Simulation summary

Formula; Space group; Case; Method; Remark; Result
interstitial hydrogen in amorphous indium gallium zinc oxide (In:Ga:Zn = 4:2:3); -; mean of the values at the individual sites; HSE06 + transition-state theory with r²SCAN prefactors; "a learned potential made the glass; not checked against measurements"; "log10 proton hopping rate [s⁻¹], lowest-Ea jump to a neighboring O, charge +1, 100 °C 5.1; log10 proton hopping rate [s⁻¹], lowest-Ea jump to a neighboring O, charge +1, 250 °C 7.3; log10 proton hopping rate [s⁻¹], lowest-Ea jump to a neighboring O, charge +1, 400 °C 8.6"
aqueous half-reaction [Ce(C3H3O4)(OH)(H2O)6]²⁺ + H2O + e⁻ ⇌ [Ce(C3H2O4)(H2O)8]⁺; -; ligand, in any protonation state: malonate; r²SCAN-D4/SMD//B3LYP-D4 with 12 explicit outer waters; "the method's mean absolute error on like measurements is 0.30 V; Ce's f orbital was held fixed, which can move it by several kJ/mol"; standard reduction potential vs. SHE 0.83 V
Cu; Fm-3m; solute Ru on the (111) surface, unreconstructed, with the A step (close-packed, with a square microfacet), on the vicinal (557) surface with terraces 12.4 Å wide, one Ru per 7.6 Å of step, with Ru in place of a top-layer Cu atom at the step's foot; DFT (PBEsol); -; local magnetic moment on Ru 0.0 Bohr magnetons
gas-phase reaction Nb(NtBu)(NEt2)3 → Nb(NtBu)H(NEt2)2 + EtN=CHMe; -; -; r²SCAN-D4//PBE0-D3(BJ); not checked against measurements; ΔrH(298 K) 160.9 kJ mol⁻¹
CH2 adsorbed on silicon (100)-(2×1) terminated with one Cl per dimer atom; -; coverage 0.85 per nm², reacted: its C on 2 Si, inserted into a surface bond, and in the surface 1 Si-Si bond opened; RPBE-D3//r²SCAN+rVV10; "not checked against measurements; other products may be lower"; ΔE_ads, reactive, from the gas phase (exothermic < 0) -4.47 eV
amorphous SiCN:H dielectric whose H atomic fraction is 39% (represented by Si36N22C28H54); -; reaction Si-N + CH3OH → Si-OCH3 + H-N of one molecule with one Si-N bond, single bond of length 1.75 Å chosen for a low saddle-point energy, nearest neighbours 1 H and 3 N for the attacked Si and 3 Si for the leaving N, angles to the bond at the latter 113° and 122°; PBE0-D3(BJ) on r²SCAN+rVV10 geometries; "not checked against measurements; the glass is a bond-switching model"; encounter complex energy relative to the infinitely separated molecule and glass -0.57 eV
ZrCl4 on free-standing single-layer h-BN; -; intact molecule, surface coverage 0.74 nm^-2; RPBE-D3//r²SCAN+rVV10; not checked against measurements; E_ads (negative for stable adsorption) -0.40 eV
isolated neutral Au–Hg atom pair; -; lowest-energy spin-unrestricted solution found; scalar-relativistic r²SCAN; -; "⟨S²⟩(R = 1.6 Å) 0.76; ⟨S²⟩(R = 1.8 Å) 0.76; ⟨S²⟩(R = 2 Å) 0.76; ⟨S²⟩(R = 2.2 Å) 0.76; ⟨S²⟩(R = 2.4 Å) 0.76; ⟨S²⟩(R = 2.6 Å) 0.76"
IrH(CO)3(g) dissociating to IrH(CO)2(g) and CO(g); -; -; PBE0-D3(BJ)//ωB97X-D3(BJ); not checked against measurements; bond dissociation energy at 0 K 2.12 eV
HCl/m-HfO2(-111) at a coverage of 3.1 HCl per nm², starting from the clean surface; -; removal of one surface atom as H2O(g), simulation cell with a 1.31 nm² cross-section parallel to the surface; HSE06//r²SCAN+rVV10; "not checked against measurements; a rebuilt layer, which a real surface needn't reach; an upper bound"; lowest removal energy found among the sites, with any ligands supplied by the surface 1.94 eV
interstitial Mo inside the layer in free-standing monolayer 2H-WSe2; -; -; r²SCAN+rVV10+SOC; "the same atoms are lower as another defect; such values missed their lab check"; "(1+/0) CTL above the VBM 0.15 eV; donor ionization energy (1+/0) 1.26 eV; ε(+1/0) − E_vac -4.94 eV; acceptor ionization energy (0/1−) 1.39 eV; (0/1−) CTL below the CBM 0.02 eV; ε(0/-1) − E_vac -3.70 eV"
carbon-containing Σ75 asymmetric boundary (3 -4 0)/(2 -11 10) (52.2° misorientation) in NiAl (CsCl type); -; lowest-energy structure located, 4.88 solutes per nm²; r2SCAN meta-GGA; "the solute changed the boundary's structure; a lower structure may exist"; "shortest carbon-nickel distance 1.84 Å; average Voronoi volume per C solute atom 9.2 Å3"
cubic TaIr3; #221; anti-phase boundary on the (111) plane, rigid-body shift (1/2)[1-10]; LDA on r²SCAN geometries; the same calculation in r2SCAN missed its lab check; planar fault energy 799 mJ/m²
Si0.5Ge0.5(100)-(2×1), with one H on each dimer atom; -; "etch step (*Si)SiH3 + H(g) → *Si• + SiH4(g) (H• breaking the last Si-Si back bond; once the site has reacted with 2 H2), at a site where one Si atom starts bonded to H at 1.49, H at 1.49, H at 1.49, Si at 2.35 Å, 1.22 nm² cell"; r²SCAN+rVV10; "not checked against measurements; one random arrangement of the alloy"; "reaction energy from the separated reactants to the separated products -1.41 eV; reaction energy with products still adsorbed, relative to the separated reactants -1.65 eV; desorption energy (E_des) of the gas-phase product 0.24 eV"
tBuCOOH adsorbed on bare TiN(100); -; intact molecule, surface coverage 0.86 nm^-2; r²SCAN+rVV10; "this method missed its lab check; at best metastable, as a reacted form is lower in r2SCAN+rVV10"; E_ads (negative for stable adsorption) -1.31 eV
the gas-phase dissociation CoCp2⁻ → CoCp + Cp⁻; -; -; ωB97M-V//ωB97X-D3(BJ); not checked against measurements; ΔE of dissociation at 0 K 2.57 eV
GaAs; -; H(As) defect, off-centre H configuration, q = +2, n_def = 1 × 10^20 cm^-3, phonon–electron scattering omitted; HSE06 (partly with r²SCAN force constants) + T-matrix and Boltzmann transport; "the same calculation in r2SCAN missed its lab check on dopants that give free carriers; the defect's scattering is probably a little low; rough, as an atom is too loosely held to be harmonic"; "avg. phonon-defect scattering rate (ΔIFC only, f = 0.5 THz) 0.50 ns⁻¹; avg. phonon-defect scattering rate (ΔIFC only, f = 1 THz) 53 ns⁻¹; avg. phonon-defect scattering rate (ΔIFC only, f = 1.5 THz) 44 ns⁻¹; avg. phonon-defect scattering rate (ΔIFC only, f = 2 THz) 110 ns⁻¹; avg. phonon-defect scattering rate (ΔIFC only, f = 3 THz) 88 ns⁻¹; avg. phonon-defect scattering rate (ΔIFC only, f = 4 THz) 34 ns⁻¹"
SiO2 on strain-free, (001)-oriented Si0.25Ge0.75; -; "Si atom (bonded to 3 O at 1.61 to 1.63 Å and 1 Ge at 2.40 Å; 0.8 Å into the amorphous SiO2 from the interface) in a stack"; r²SCAN ΔSCF on HSE06 geometries; "atoms' shifts narrowly missed their lab check; one small model of the interface; the alloy is an ordered stand-in; the frozen core made Si's shifts 12% too large in test molecules; includes this model's interface dipole"; Si 2p core-electron binding energy shift (ΔCEBE), with the Si0.25Ge0.75 interior average set to zero 2.71 eV
Si2N2O; Cmc21; Zn on Si's site, in its lowest form at each charge; r2SCAN meta-GGA; "the supercell may bias an open shell's anisotropy; not checked against measurements"; "rate of change of formation energy with (001) in-plane biaxial tensile strain at charge 0 -97 meV/%; ∂E_form/∂ε for [100] uniaxial loading with free lateral relaxation, tensile strain positive, charge 0 -67 meV/%"
the reaction CH3CH(CH3)NC(CH3)(O)NCH(CH3)CH3* → CH3CH(CH3)NC(CH3)(O)NC(CH3)CH3* + H* on Co(0001); -; -; r²SCAN+rVV10//rev-vdW-DF2; the same calculation in rev-vdW-DF2 missed its lab check; energy barrier for the surface reaction from the adsorbed initial state 0.48 eV
amorphous In-Ga-Zn oxide (In:Ga:Zn = 1:2:1); -; Ga atom (bonded to 4 O at 1.80 to 1.87 Å), defect-free, quenched sample 1; r2SCAN meta-GGA; "such values missed their lab check; a learned potential made the glass"; "C_Q (e²qQ/h) of ⁷¹Ga 29.6 MHz; electric field gradient asymmetry parameter 0.45"
amorphous In-Ga-Zn-O (In:Ga:Zn = 2:1:3); -; Zn atom (bonded to 4 O at 1.92 to 2.03 Å), quenched, defect-free, sample ID 2; HSE06 on r²SCAN geometries; "such values missed their lab check; a learned potential made the glass"; ⁶⁷Zn NQCC (C_Q) 14.5 MHz
aqueous-phase reaction between CH3C(O)OOH and SiF2(SiH3)2 forming CH3COOH and SiF2(SiH3)(OSiH3); -; pure water as a continuum only, non-dissociated solutes at 1 mol/L; r²SCAN-D4/SMD//B3LYP-D4; checked against only a few measurements; reaction free energy at 25 °C -532.9 kJ mol⁻¹
Si–Si bond cleavage by aqueous OH⁻ at the (100)-like Si(OH)F-Si edge site of the H-terminated Si10 cage cluster; -; 3 additional explicit water molecules, 1 M etchant, associative mechanism; ωB97M-V/SMD//B3LYP-D4; this method missed its lab check; electronic energy ΔE of the product complex referenced to the free reactants -180.9 kJ mol⁻¹
the gas-phase dissociative ionization e⁻ + SiF2Br → SiF2 + Br⁺ + 2 e⁻; -; -; CCSD(T)//ωB97X-D3(BJ); not checked against measurements; Eth (thermochemical, 0 K) 13.52 eV
a-In2O3; -; "O atom (neighbours In at 2.17 Å (which has 5 O), In at 2.22 Å (5 O), In at 2.28 Å (4 O), In at 2.32 Å (6 O); 3.64 Å from the defect) at an O vacancy (charge 0; the missing O was bonded to 3 In; nearest metals In at 1.5 Å, In at 1.8 Å, In at 3.0 Å, In at 3.6 Å and In at 3.7 Å)"; r²SCAN ΔSCF; "not checked against measurements; a learned potential made the glass"; ΔEB(O 1s) with respect to the pristine-film O average 0.31 eV
pseudomorphic V on Au(111); -; -; DFT (PBEsol); "the same calculation in r2SCAN+rVV10 missed its lab check on wetting; the program warned about an electronic state"; mean adatom binding energy in the first ML, gas-phase atom reference (positive = bound) 4.72 eV
gas-phase reaction Ru(C2H5)Cp(CO)2 → RuCp(CO)2 + C2H5; -; -; CCSD(T)//PBE0-D3(BJ); not checked against measurements; heat of reaction, ΔH, at 298 K 232.6 kJ mol⁻¹
splitting of a free TaH2Cl3 molecule into neutral TaHCl3 and H fragments; -; -; B2GP-PLYP-D3(BJ)//ωB97X-D3(BJ); not checked against measurements; bond dissociation energy at 0 K 2.53 eV
layered hexagonal (held flat) Al0.67Sc0.33N with Mg on 4.17% of the cation sites and O on 4.17% of the anion sites; -; stress-free, one quasi-random Al30Sc16Mg2N46O2 cell; HSE06 on r²SCAN+rVV10 geometries; not checked against measurements; "valence band top measured from that of the wurtzite phase, using anion alignment 1.13 eV; CBM offset from the wurtzite phase with alignment at the anions -0.47 eV"
bare platinum(111); -; dicarbonyl(cyclopentadienyl)(ethyl)ruthenium adsorbed, A = 1.07 nm², P = 10 Pa; transition-state theory on r²SCAN+rVV10; its electronic state is in doubt; log10 of the equilibrium fractional coverage of the molecular (non-dissociated) precursor state at 250 °C, ignoring its reactions 0.0
Cu2O(100) with 5.6 bridging OH per nm² (a model of copper's native oxide); -; "tricarbonyl(trimethylenemethane)ruthenium adsorbed on a full inhibitor layer of ethanol (bound by EtOH + OH* → C2H5O* + H2O; 5.6 per nm²), less one molecule per cell,, 1.43 nm² cell"; transition-state theory on HSE06-D3(BJ)//r²SCAN+rVV10; "not checked against measurements; with estimated vibrations"; "Arrhenius activation energy for molecular desorption (250 °C) 0.57 eV; log10 of the molecular desorption rate constant in s⁻¹ at 150 °C 10.8; log10 of the molecular desorption rate constant in s⁻¹ at 250 °C 12.1; log10 of the molecular desorption rate constant in s⁻¹ at 350 °C 13.0"